crystal, space group, method, result
GaBiSbO6, P-31c, DFT (r2SCAN), states at the Fermi level per eV per atom of its element (Bi 6s) 0.47; states at the Fermi level per eV per atom of its element (Bi 6p) 0.015; states at the Fermi level per eV per atom of its element (Ga 4s) 0.006; states at the Fermi level per eV per atom of its element (Ga 4p) 0.020; states at the Fermi level per eV per atom of its element (Sb 5s) 0.008; states at the Fermi level per eV per atom of its element (Sb 5p) 0.021
AlCo5Ti4, P4/mmm, DFT (r2SCAN), states at the Fermi level per eV per atom of its element (Ti 3d) 0.67; states at the Fermi level per eV per atom of its element (Co 3d) 0.22; states at the Fermi level per eV per atom of its element (Al 3p) 0.20
Cu3Ni2Ti3, P-62m, DFT (r2SCAN), states at the Fermi level per eV per atom of its element (Ti 3d) 0.86; states at the Fermi level per eV per atom of its element (Ni 3d) 0.22; states at the Fermi level per eV per atom of its element (Cu 3d) 0.091
CeSi, Pnma, DFT (r2SCAN), states at the Fermi level per eV per atom of its element (Ce 5d) 0.91; states at the Fermi level per eV per atom of its element (Ce 4f) 1.01; states at the Fermi level per eV per atom of its element (Si 3p) 0.22
Co2NiS4, Fd-3m, DFT (r2SCAN), states at the Fermi level per eV per atom of its element (Ni 3d) 0.77; states at the Fermi level per eV per atom of its element (Co 3d) 0.44; states at the Fermi level per eV per atom of its element (S 3p) 0.29
AlAuY2, P4/mmm, DFT (r2SCAN), states at the Fermi level per eV per atom of its element (Y 4d) 0.76; states at the Fermi level per eV per atom of its element (Au 5d) 0.17; states at the Fermi level per eV per atom of its element (Al 3p) 0.54
RuMgSb, P4/nmm, DFT (r2SCAN), states at the Fermi level per eV per atom of its element (Ru 4d) 0.80; states at the Fermi level per eV per atom of its element (Sb 5s) 0.043; states at the Fermi level per eV per atom of its element (Sb 5p) 0.53
Ti4Zr2C3Sb3, C2/c, DFT (r2SCAN), states at the Fermi level per eV per atom of its element (Zr 4d) 0.61; states at the Fermi level per eV per atom of its element (Ti 3d) 0.93; states at the Fermi level per eV per atom of its element (C 2p) 0.076; states at the Fermi level per eV per atom of its element (Sb 5s) 0.026; states at the Fermi level per eV per atom of its element (Sb 5p) 0.49